First-principles data

We ran GGA-PBEsol on GeSi2N4 (Pm, no. 6) (under biaxial strain of -1% in the (100) plane) and found that its longest distance from N to its first shell of neighbours is 1.831 Å and its strain normal to the (100) plane is 0.781 %. When Zr7C3N4 (C2/m, no. 12) (under biaxial strain of -1.6% in the (001) plane) is calculated with GGA-PBE, the longest distance from N to its first shell of neighbours is 2.341 Å and the strain normal to the (001) plane is 0.975 %. We ran PBE+D3(BJ) on Al3B5N8 (Pm) (at 1 GPa) and found that its longest distance from N to its first shell of neighbours is 1.593 Å and its change in volume is -2.679 %. We ran GGA-PBE on Y6ScInN8 (P2/m, no. 10) (under biaxial strain of -0.5% in the (001) plane) and found that its longest distance from N to its first shell of neighbours is 2.451 Å and its strain normal to the (001) plane is 0.250 %. When ZrTiNbN3 (Imm2, no. 44) is calculated with GGA-PBE, the longest distance from N to its first shell of neighbours is 2.283 Å. When ZrNb7N8 (C2/m) (+2% biaxial strain in the (010) plane) is calculated with GGA-PBE, the longest distance from N to its first shell of neighbours is 2.416 Å and the strain normal to the (010) plane is -1.548 %. When Ga3AlN2P2 (Cmm2, no. 35) (under biaxial strain of +1.2% in the (001) plane) is calculated with GGA-PBEsol, the longest distance from N to its first shell of neighbours is 2.061 Å and the strain normal to the (001) plane is -1.279 %. When Nb2CN (Pmm2, no. 25) (under biaxial strain of -2% in the (100) plane) is calculated with GGA-PBE, the longest distance from N to its first shell of neighbours is 2.244 Å and the strain normal to the (100) plane is 0.661 %. When YSc2In2N5 (Immm, no. 71) (under biaxial strain of -1% in the (100) plane) is calculated with GGA-PBEsol, the longest distance from N to its first shell of neighbours is 2.336 Å and the strain normal to the (100) plane is 0.550 %. We ran GGA-PBEsol on VWN2 (Imm2, no. 44) (under biaxial strain of -1% in the (010) plane) and found that its longest distance from N to its first shell of neighbours is 2.110 Å and its strain normal to the (010) plane is 0.451 %. When Ta3CN2 (Amm2, no. 38) (under biaxial strain of +0.5% in the (010) plane) is calculated with GGA-PBEsol, the longest distance from N to its first shell of neighbours is 2.177 Å and the strain normal to the (010) plane is -0.344 %. When In3Ga3NAs5 (Pm, no. 6) (uniaxial [001] strain of +1.6%) is calculated with GGA-PBEsol, the longest distance from N to its first shell of neighbours is 2.307 Å and the mean transverse strain is -0.326 %. We ran GGA-PBE on Sn3GeSi2N8 (Pm, no. 6) (under biaxial strain of +2% in the (100) plane) and found that its longest distance from N to its first shell of neighbours is 2.098 Å and its strain normal to the (100) plane is -1.539 %. When Rb2N2O3Se2S (Pm, no. 6) (under biaxial strain of -0.8% in the (001) plane) is calculated with GGA-PBEsol, the longest distance from N to its first shell of neighbours is 1.250 Å and the strain normal to the (001) plane is 0.324 %. When WMoN2 (Cc, no. 9) (under biaxial strain of -2% in the (001) plane) is calculated with r2SCAN meta-GGA, the longest distance from N to its first shell of neighbours is 2.234 Å and the strain normal to the (001) plane is 1.458 %. When GaAlN2 (Cm) (+2% biaxial strain in the (100) plane) is calculated with GGA-PBEsol, the longest distance from N to its first shell of neighbours is 1.975 Å and the strain normal to the (100) plane is -1.461 %. When Al4N3P (Pm, no. 6) (under biaxial strain of +1% in the (001) plane) is calculated with GGA-PBE, the longest distance from N to its first shell of neighbours is 2.028 Å and the strain normal to the (001) plane is -0.664 %. When BiSbN2Cl2 (Cmmm, no. 65) is calculated with GGA-PBE, the longest distance from N to its first shell of neighbours is 2.313 Å. When InGaN2 (Cm, no. 8) (uniaxial [001] strain of -1.5%) is calculated with GGA-PBEsol, the longest distance from N to its first shell of neighbours is 2.182 Å and the mean transverse strain is 0.375 %. When GaAlNP (Pmm2, no. 25) (uniaxial [100] strain of +1%) is calculated with GGA-PBE, the longest distance from N to its first shell of neighbours is 2.094 Å and the mean transverse strain is -0.281 %. We ran GGA-PBE on WMo7N8 (P2/m) (+2% uniaxial strain along [100]) and found that its longest distance from N to its first shell of neighbours is 2.233 Å and its mean transverse strain is -0.455 %. We ran GGA-PBEsol on anosovite-type Ta3N5 (under biaxial strain of -3% in the (001) plane) and found that its longest distance from N to its first shell of neighbours is 2.224 Å and its strain normal to the (001) plane is 2.619 %. We ran GGA-PBE on Sc5In3N8 (Pmm2, no. 25) (uniaxial [010] strain of +1.6%) and found that its longest distance from N to its first shell of neighbours is 2.398 Å and its mean transverse strain is -0.439 %. We ran GGA-PBEsol on Hf3Nb2WN6 (Cmmm) (at 5 GPa) and found that its longest distance from N to its first shell of neighbours is 2.214 Å and its change in volume is -1.510 %.